Task: estimate the r2SCAN + T-matrix and Boltzmann transport result for an Ag atom occupying an Al lattice site in alpha-alumina (q = -2, Ag relaxed off-site, no electron–phonon scattering, defect density 1e20 cm⁻³) (remark: this method missed its lab check on dopants that give free carriers; the defect's scattering is probably a little low).
Answer: mean phonon relaxation rate due to defect scattering at 2 THz 4.1 ns⁻¹, mean phonon relaxation rate due to defect scattering at 3 THz 110 ns⁻¹, mean phonon relaxation rate due to defect scattering at 4 THz 370 ns⁻¹, mean phonon relaxation rate due to defect scattering at 6 THz 110 ns⁻¹, mean phonon relaxation rate due to defect scattering at 8 THz 170 ns⁻¹ and mean phonon relaxation rate due to defect scattering at 12 THz 220 ns⁻¹

Q: What does HSE06 (partly with r2SCAN force constants) + T-matrix and Boltzmann transport give for Fe in an interstitial position in 3C-silicon carbide (F$\bar{4}$3m, no. 216) (q = +2, defect density 1×10²⁰ cm⁻³, without phonon-carrier scattering) (remark: the same calculation in r2SCAN missed its lab check on dopants that give free carriers; the defect's scattering is probably a little low)?
A: The mean phonon relaxation rate due to defect scattering at 2 THz is 0.31 ns⁻¹, the mean phonon relaxation rate due to defect scattering at 3 THz is 1.8 ns⁻¹, the mean phonon relaxation rate due to defect scattering at 4 THz is 6.4 ns⁻¹, the mean phonon relaxation rate due to defect scattering at 6 THz is 36 ns⁻¹, the mean phonon relaxation rate due to defect scattering at 8 THz is 95 ns⁻¹ and the mean phonon relaxation rate due to defect scattering at 12 THz is 120 ns⁻¹.

Q: What does PBEsol (partly with r2SCAN force constants) + T-matrix and Boltzmann transport give for F in an interstitial position in diamond (carbon) (q = +1, defect density 1×10²⁰ cm⁻³, without phonon-carrier scattering) (remark: the same calculation in r2SCAN missed its lab check on dopants that give free carriers; from a small supercell, whose images affect the defect strongly; rough, as an atom is too loosely held to be harmonic)?
A: The mean phonon relaxation rate due to defect scattering at 4 THz is 0.25 ns⁻¹, the mean phonon relaxation rate due to defect scattering at 6 THz is 1.0 ns⁻¹, the mean phonon relaxation rate due to defect scattering at 8 THz is 5.4 ns⁻¹, the mean phonon relaxation rate due to defect scattering at 12 THz is 100 ns⁻¹, the mean phonon relaxation rate due to defect scattering at 16 THz is 72 ns⁻¹ and the mean phonon relaxation rate due to defect scattering at 24 THz is 82 ns⁻¹.

Task: estimate the PBEsol (partly with r2SCAN force constants) + T-matrix and Boltzmann transport result for an Al atom occupying a Ga lattice site in monoclinic gallium oxide (neutral defect on the tetrahedral Ga site, concentration 1 × 10²⁰ cm⁻³) (remark: the same calculation in r2SCAN missed its lab check; the longest shear waves are probably too slow).
Answer: mean phonon relaxation rate due to defect scattering at 1 THz 0.047 ns⁻¹

Task: estimate the HSE06 (partly with r2SCAN force constants) + T-matrix and Boltzmann transport result for a S atom occupying a P lattice site in zinc-blende aluminum phosphide (q = +1, defect density 1×10²⁰ cm⁻³, without phonon-carrier scattering) (remark: the same calculation in r2SCAN missed its lab check on dopants that give free carriers; the defect's scattering is probably a little low).
Answer: mean phonon relaxation rate due to defect scattering at 1 THz 0.0027 ns⁻¹, mean phonon relaxation rate due to defect scattering at 1.5 THz 0.016 ns⁻¹, mean phonon relaxation rate due to defect scattering at 2 THz 0.062 ns⁻¹, mean phonon relaxation rate due to defect scattering at 3 THz 0.80 ns⁻¹, mean phonon relaxation rate due to defect scattering at 4 THz 4.4 ns⁻¹ and mean phonon relaxation rate due to defect scattering at 6 THz 3.8 ns⁻¹

Q: What does HSE06 (partly with r2SCAN force constants) + T-matrix and Boltzmann transport give for Na on Ga's site in zinc-blende GaAs (F-43m) (charge -2, no free-carrier scattering, 1e20 defects/cm³) (remark: the same calculation in r2SCAN missed its lab check on dopants that give free carriers; the defect's scattering is probably a little low)?
A: The mean phonon relaxation rate due to defect scattering at 0.5 THz is 0.18 ns⁻¹, the mean phonon relaxation rate due to defect scattering at 1 THz is 5.3 ns⁻¹, the mean phonon relaxation rate due to defect scattering at 1.5 THz is 220 ns⁻¹, the mean phonon relaxation rate due to defect scattering at 2 THz is 110 ns⁻¹, the mean phonon relaxation rate due to defect scattering at 3 THz is 63 ns⁻¹ and the mean phonon relaxation rate due to defect scattering at 4 THz is 20 ns⁻¹.

Task: estimate the r2SCAN + T-matrix and Boltzmann transport result for a C atom occupying a B lattice site in cubic boron arsenide (neutral charge state, 1 unpaired electron, defect concentration 1 × 10²⁰ cm⁻³) (remark: this method missed its lab check; leaves out scattering by the defect's spin or reorientation; rough, as its electronic state depends on the k-points; sensitive to a small gap between the defect's levels).
Answer: mean phonon relaxation rate due to defect scattering at 1.5 THz 0.17 ns⁻¹, mean phonon relaxation rate due to defect scattering at 2 THz 0.57 ns⁻¹, mean phonon relaxation rate due to defect scattering at 3 THz 3.9 ns⁻¹, mean phonon relaxation rate due to defect scattering at 4 THz 21 ns⁻¹, mean phonon relaxation rate due to defect scattering at 6 THz 33 ns⁻¹ and mean phonon relaxation rate due to defect scattering at 8 THz 35 ns⁻¹

Q: What does HSE06 (partly with r2SCAN force constants) + T-matrix and Boltzmann transport give for a Se substitutional in diamond-cubic germanium (Fd$\bar{3}$m, no. 227) (neutral point defects, number density 1·10²⁰ cm⁻³) (remark: the same calculation in r2SCAN missed its lab check; rough, as its electronic state depends on the k-points; the force constants are rough)?
A: The mean phonon relaxation rate due to defect scattering at 0.5 THz is 0.11 ns⁻¹, the mean phonon relaxation rate due to defect scattering at 1 THz is 2.2 ns⁻¹, the mean phonon relaxation rate due to defect scattering at 1.5 THz is 19 ns⁻¹, the mean phonon relaxation rate due to defect scattering at 2 THz is 75 ns⁻¹, the mean phonon relaxation rate due to defect scattering at 3 THz is 37 ns⁻¹ and the mean phonon relaxation rate due to defect scattering at 4 THz is 26 ns⁻¹.